According to HSE06, Ti substitutional at the Te site of freestanding single-layer 2H-MoTe2 (remark: such sites, shapes and spins missed their lab check) has a nearest-neighbor distance of the Ti atom (to Mo) in the +1 charge state of 2.57 Å, a Bader (QTAIM) charge of the Ti atom, q = +1 of 1.09 e, a total spin magnetisation (q = 0) of 0.0 μB, a nearest-neighbor distance of the Ti atom (to Mo) in the 0 charge state of 2.58 Å, a Bader (QTAIM) charge of the Ti atom, q = 0 of 1.08 e and a total spin magnetisation (q = -1) of 1 μB.